DFT results

- zinc-blende SnC [F-43m]: r²SCAN theoretical energy gap 0.98 eV
- wurtzite BeSe [P63mc], shear strain of +3% between the [1-100] and [11-20] directions: WC theoretical energy gap 2.99 eV; vs experiment: unstrained BeSe (adamantine, F-43m): band gap 4.3 eV (300 K)
- Zn2GeSiN4 [Pm], on the lattice of Zn2SnSiN4: HSE06 theoretical energy gap 1.57 eV
- wurtzite BN, -0.5% biaxial strain parallel to (11-20): revM11 theoretical energy gap 11.92 eV; vs experiment: unstrained BN (h-BN, P63/mmc): band gap 5.97 eV (approximate)
- LaAgMgAl4 [P4/mmm], lattice fixed to that of LaAgMgIn4: HSE06 theoretical energy gap 0.00 eV
- AlVO4 [F-43m]: HSE06 theoretical energy gap 5.05 eV
- FeGa3 [P42/mnm], lattice fixed to that of OsGa3: HSE06 theoretical energy gap 0.94 eV
- RbNaHgF6 [P312], lattice fixed to that of CsNaHgF6: SOGGA theoretical energy gap 0.00 eV